First-principles data

We ran r2SCAN on Zn replacing Ga in Sc$_4$Rh$_2$PtGa (space group R$\bar{3}$m) (site fraction 1/4) and found that its DOS near E$_F$ (about ±0.4 eV) is 0.502 states/eV per atom.
When MnCoGa (space group I4mm) is calculated with PET-OMat-S (machine-learned potential), the lowest optical-branch frequency at the BZ center (negative for an imaginary mode) is 193.6 cm^-1.
When a (010)-oriented MoPAs surface (space group Cmc2$_1$) (d$_{slab}$ = 5.7 Å) is calculated with LDA, the E$_{vac}$ − E$_F$ is 5.0 eV.
When HgZnSeTe (space group Pmn2$_1$) is calculated with Stillinger-Weber (force field), the Hill shear modulus is 21.30 GPa, the modulus of elasticity (Hill average) is 56.88 GPa, the Poisson's ratio (Voigt–Reuss–Hill average) is 0.335, the longitudinal wave velocity of the polycrystalline aggregate is 3.488 km/s, the polycrystalline transverse sound velocity is 1.737 km/s and the Debye temperature from elastic constants is 191.6 K.
When MoRh$_3$Zn$_2$ (space group P4/mmm) is calculated with HSEsol, the theoretical energy band gap is 0.0 eV.
When Pd$_2$Au$_3$In (space group Fddd) is calculated with AM05, the DOS near E$_F$ (about ±0.4 eV) is 0.340 states/eV per atom.
When a neutral Mo-on-Hf antisite in HfTiMoSi$_6$ (space group P2) (36-atom simulation cell, with respect to the elemental phases) is calculated with r2SCAN, the defect formation enthalpy ΔH$_f$ is 0.0 eV.
When AuInBi (space group C2/m) is calculated with r2SCAN, the volume per atom is 26 Å3/atom.
We ran PBEsol on GdCuGe (space group P63/mmc) and found that its unit-cell edge length a is 4.190 Å and its c-axis length is 7.468 Å.
When a (110) thin film of MgYPdAu (roughly 12 angstroms thick) is calculated with vdW-DF3-opt2, the E$_{vac}$ − E$_F$ is 3.6 eV.
When a neutral Pt-site vacancy in TiCo$_2$Pt (space group P4/mmm) (32-atom simulation cell, with respect to the elemental phases) is calculated with r2SCAN (remark: doubtful: the cells may be in different spin or electronic states, so their differences needn't come from the stated change), the defect formation enthalpy ΔH$_f$ is 0.9 eV.
We ran r2SCAN on Ti$_4$NiPt$_3$Ge$_4$ (space group P$\bar{4}$3m) and found that its effective mass of electrons is 1.25 m_e.
When a neutral Fe-on-Co antisite (8-fold site) in Fe2Co3 (space group I4/mmm) (25-atom cell) is calculated with PBEsol, the average outward breathing displacement of the defect's nearest neighbours is -0.004 Å and the largest host-atom relaxation distance is 0.009 Å.
When Ge replacing B in SrB$_2$PtO$_6$ (space group R$\bar{3}$) (site fraction 1/8) is calculated with PBEsol, the theoretical widest gap in the density of states around E$_F$ is 1.778 eV and the theoretical occupied-unoccupied gap is 0.000 eV.
We ran HSE06 on a neutral Pd vacancy (site 3 of 4) in Ca2Pd9Bi (space group P4/mmm) (24-atom cell) and found that its DOS near E$_F$ (about ±0.4 eV) is 0.295 states/eV per atom.
We ran vdW-DF3-opt2 on Ti2TaRh3 (space group P4/mmm) and found that its DOS near E$_F$ (about ±0.4 eV) is 0.998 states/eV per atom.
We ran optPBE-vdW on the (0001) surface of CmCl3 (space group P63/m) (10.3 Å film) and found that its theoretical energy band gap is 2.3 eV.
When Mo substituting for Te (site 3 of 5) in In7Te10 (space group R32) (1 in 20) is calculated with DD-RSH-CAM, the theoretical widest gap in the density of states around E$_F$ is 1.380 eV, the theoretical occupied-unoccupied gap is 1.380 eV, the net μ$_{spin}$ per cell is 4 μ_B and the maximum spin magnetic moment on a single atom is 3.576 μ_B.
When InMnI$_3$ (space group C2/m) is calculated with r2SCAN (remark: not the ground state), the effective mass of electrons is 2.07 m_e.
We ran r2SCAN on a neutral C-site vacancy (site 4 of 4) in WMo$_3$C$_2$ (space group P2) (24-atom supercell) and found that its DOS near E$_F$ (about ±0.4 eV) is 0.536 states/eV per atom.
We ran vdW-DF-cx on Nb substituting for Ta (site 3 of 3) in Ta3WO6 (space group R3) (1 in 12) (remark: doubtful: it includes the strain energy of another functional's geometry) and found that its substitution energy is -0.2 eV.
We ran GAM on P replacing Se (next to 2 Cu and 2 Rh) in Cu$_2$RhSe$_4$ (space group P2/m) (site fraction 1/16) and found that its DOS near E$_F$ (about ±0.4 eV) is 0.481 states/eV per atom.
When a (101)-oriented La$_2$NiGa$_{10}$ surface (space group I4/mmm) (d$_{slab}$ = 12.7 Å) is calculated with vdW-DF3-opt1, the E$_{vac}$ − E$_F$ is 4.3 eV.
We ran LDA on Sn substituting for Al in InAlS2 (space group Ima2) (1 in 8) (remark: doubtful: it includes the strain energy of another functional's geometry) and found that its substitution energy is 3.0 eV.
We ran r2SCAN on a (10$\bar{1}$0)-oriented Mg$_2$Au$_4$CuSn surface (space group R$\bar{3}$m) (d$_{slab}$ = 5.3 Å) and found that its mean nearest-neighbour distance is 2.685 Å, its separation of the film's two opposite outermost atomic planes is 5.185 Å and its min. internuclear distance is 2.567 Å.
We ran HSE06 on a neutral Sn-site vacancy (site 2 of 2) in MgZnSn$_3$O$_8$ (space group Cm) (26-atom simulation cell, with respect to the elemental phases) (remark: doubtful: it includes the strain energy of another functional's geometry) and found that its defect formation enthalpy ΔH$_f$ is 11.3 eV.
When SrLaO$_4$ (space group C2/m) is calculated with optB88-vdW, the DOS near E$_F$ (about ±0.4 eV) is 0.979 states/eV per atom.
We ran HSE12s on La2RuPd (space group Fm-3m) and found that its DOS near E$_F$ (about ±0.4 eV) is 0.464 states/eV per atom.
When a neutral Ga-site vacancy in Nb$_3$GaC (space group Cmcm) (30-atom simulation cell, with respect to the elemental phases) is calculated with PET-OMat-S (machine-learned potential), the defect formation enthalpy ΔH$_f$ is 2.7 eV.
We ran r2SCAN on Fe replacing Mg in Ca$_3$MgN (space group Pm$\bar{3}$m) (site fraction 1/8) (remark: doubtful: the cells may be in different spin or electronic states, so their differences needn't come from the stated change) and found that its relative variation of the volume per atom is -0.871 %.
When CsTl$_2$NbTe$_2$Se$_2$ (space group Fmm2) is calculated with r2SCAN (remark: doubtful), the effective mass of electrons is 0.60 m_e.
When Sr$_2$RuGa (space group R3m) is calculated with r²SCAN+D3(BJ)-ATM, the DOS near E$_F$ (about ±0.4 eV) is 0.652 states/eV per atom.